Computed values

RPBE-D3//r2SCAN+rVV10 run on SiMe4 adsorbed on hydroxylated bixbyite Y2O3(111), with 3.1 bridging OH per nm², coverage 0.52 per nm², intact (remark: not checked against measurements) finished: binding energy to the surface (negative if bound) = -0.63 eV
rev-vdW-DF2 run on Zr(NMe2)4 adsorbed on bare Rh(111), coverage 1.01 per nm², intact (remark: the same calculation in r2SCAN+rVV10 missed its lab check) finished: binding energy to the surface (negative if bound) = -3.48 eV
HSE06-D3//r2SCAN+rVV10 run on NH2 on Si-CH3-terminated α-cristobalite SiO2(101) (4.9 Si-CH3 per nm²), coverage 0.61 per nm², intact (remark: not checked against measurements) finished: binding energy to the surface (negative if bound) = -0.25 eV
ωB97M-V//r2SCAN+rVV10 run on SiMe4 adsorbed on 4H-SiC(0001), with one OH on each top Si atom, coverage 1.02 per nm², intact (remark: not checked against measurements; an idealized termination) finished: binding energy to the surface (negative if bound) = -0.39 eV
rev-vdW-DF2//r2SCAN+rVV10 run on RuCp2 adsorbed on amorphous Al2O3 with 7.2 OH per nm², coverage 0.90 per nm², intact (remark: not checked against measurements; one small patch, and a learned potential made the glass; the surface is metastable, as it has a lower form) finished: binding energy to the surface (negative if bound) = -0.75 eV
r2SCAN+rVV10//rev-vdW-DF2 run on adsorbed NH3 on Si-terminated NbSi2(10-12) (remark: the same calculation in rev-vdW-DF2 missed its lab check) finished: ΔE_ads (negative for stable adsorption) = -0.98 eV
optB88-vdW//rev-vdW-DF2 run on SiH3CH2CHCH2 on the mixed nickel/silicon-terminated NiSi (111) surface (remark: the same calculation in rev-vdW-DF2 missed its lab check; some starts fell apart, so it may be short-lived) finished: ΔE_ads (negative for stable adsorption) = -1.76 eV, formation energy E_f with respect to gaseous CH4, SiH4 and H2 = 1.25 eV
r2SCAN+rVV10 run on PH3 adsorbed on chlorinated monoclinic HfO2(-111), with 2.3 terminal Cl and 6.9 bridging Cl per nm², coverage 0.76 per nm², intact (remark: not checked against measurements) finished: binding energy to the surface (negative if bound) = -0.23 eV